Computed values

Formula	Symmetry	System	Functional	Remark	Result
HF + GeH2(OH)(SnH3) → GeH2F(OH) + SnH4 (in water)	-	1 M undissociated species in pure water, implicit solvent only	r2SCAN-D4/SMD//B3LYP-D4	checked against only a few measurements; the continuum hydrates HF too weakly	free energy of reaction ΔG_r (T = 25 °C) -38.5 kJ/mol
alpha-quartz SiO2	P3221	Ge on Si's site	r2SCAN with HSE06 band edges	an unsure finite-size correction	E_ZPL (hole capture, initial charge -2) 6.22 eV; Franck-Condon shift d_FC for capture of a hole by a center of charge -2 2.59 eV; average vibrational quantum for hole capture by a center of charge -2 53 meV; classical barrier ΔE_b for non-radiative hole capture in the -2 charge state 1.27 eV; FWHM at 300 K of the luminescence from hole capture by a centre of charge -2 0.99 eV
Al9 Co2 Sr1	P6/mmm, No. 191	r2SCAN-optimized geometry	r2SCAN + Boltzmann transport with a constant relaxation time	this method missed its lab check on Hall coefficients for a constant mean free path	low-field Hall coefficient R_0 for H ∥ a at T = 295 K 11.4 ×10⁻¹⁰ m³/C; 295 K low-field ordinary Hall coefficient (B along c, electrons negative, holes positive) 11.2 ×10⁻¹⁰ m³/C; ordinary Hall coefficient R_0 in the weak-field limit at 295 K, averaged over directions (negative for electron-like carriers) 11.4 ×10⁻¹⁰ m³/C
gas-phase reaction Ir(MeCp)(C2H4)2 + NH3 → Ir(NH2)(C2H4)2 + MeCpH	-	-	ωB97M(2)//PBE0-D3(BJ)	not checked against measurements; the saddle lies below the separated products; the barrier from the reactants' complex may be much higher	one-step enthalpic barrier at 298 K, measured from the isolated reactants 166.5 kJ/mol
non-crystalline In–Ga–Zn oxide with [In]:[Ga]:[Zn] = 1:3:2	-	O atom (neighbours Ga at 1.89 Å (which has 3 O), Zn at 2.02 Å (4 O), Zn at 2.04 Å (4 O), In at 2.26 Å (6 O); 2.75 Å from the defect) at interstitial H (charge -1; as H on metal; nearest metals Ga at 1.6 Å, Ga at 2.5 Å, Zn at 2.8 Å, Zn at 2.9 Å and Zn at 3.4 Å)	HSE06 on r2SCAN geometries	such values missed their lab check; a learned potential made the glass; usually not the lowest form at this charge; includes a lasting rearrangement of the glass; the sign means little, as η is near 1	oxygen-17 quadrupolar coupling C_Q 2.86 MHz; η (EFG) 0.90
gaseous [InI3]2	-	name: indium triiodide dimer	ωB97M-V//ωB97X-D3(BJ)	not checked against measurements; probably a little low, as the bonds to iodine come out too short	vertical electron affinity (VEA) 1.47 eV; anion vertical detachment energy 3.72 eV
an O vacancy near the interface of amorphous Al2O3 on bixbyite In2O3(001)	-	0.1 Å into the bixbyite In2O3 from interface 2, total charge 0, reaction: the O vacancy + H2 → 2 H on its cations	r2SCAN+rVV10 + transition-state theory with a kT/h prefactor	one path at one site in one model; may include a change elsewhere in the stack; more than one step, with one saddle converged; not checked against measurements	log10 of the zero-point-energy-corrected forward reaction frequency in Hz (s⁻¹) at 125 °C 3.5; log10 of the zero-point-energy-corrected forward reaction frequency in Hz (s⁻¹) at 400 °C 7.6; log10 of the reverse-reaction rate per second with zero-point vibrational energy correction, 125 °C -6.8; log10 of the reverse-reaction rate per second with zero-point vibrational energy correction, 400 °C 1.5
non-crystalline In-Ga oxide of metal composition In:Ga = 1:5	-	In atom (bonded to 6 O at 2.07 to 2.28 Å), pristine, quenched model 1	HSE06 on r2SCAN geometries	such values missed their lab check, which had only other elements; a learned potential made the glass	nuclear quadrupole interaction constant C_Q(¹¹⁵In) -223 MHz
reactant complex of the gas-phase ligand exchange ScCp2Cl + BH3 → ScHCp2 + BH2Cl	-	spin multiplicity 1	ωB97M-V//ωB97X-D3(BJ)	not checked against measurements	relative enthalpy at 298 K (vs. separated reactants) -61.8 kJ/mol
amorphous Si3N4 with surface densities of 4.3 NH2 and 4.3 NH per nm²	-	reaction [CH3O3S]* + MoO2Cl2 → Cl* + [CH3O3S]MoO2Cl at a full inhibitor layer of methanesulfonic acid (bound by MeSO3H + NH2* → CH3SO3* + NH3; 3.4 per nm²), less one molecule per cell,, 1.16 nm² supercell, gas pressure 10 Pa	transition-state theory on rev-vdW-DF2//r2SCAN+rVV10	not checked against measurements; its edge-sharing tetrahedra may be unusually reactive; one patch of a glass that a learned potential made; the slab has a lower form; with estimated vibrations	log10(net TOF / s⁻¹) at 250 °C, without competing reactions -15.0; log10(net TOF / s⁻¹) at 400 °C, without competing reactions -11.9; log10(net TOF / s⁻¹) at 550 °C, without competing reactions -9.9
an O vacancy holding one H in amorphous Ga-Zn oxide (Ga:Zn = 1:2)	-	charge 0, with H bonded to Ga at 1.55 Å, and 2.65 Å from the nearest O	DFT (r2SCAN)	a learned potential made the glass	Q_B(H) -0.39 e
loss of one F atom from adsorbed SiF2 to the surface, forming SiF* and F*, on Si-terminated MoSi2(112) in the tetragonal phase	-	-	rev-vdW-DF2	the surface itself rearranges	Si-F separation at the saddle point for the dissociating bond 1.75 Å; magnitude of the imaginary vibrational wavenumber at the saddle point, slab kept rigid 55 cm^-1; transition-state net Bader charge of the adsorbate -0.39 e; ΔE_ZPE‡ for the forward reaction -0.02 eV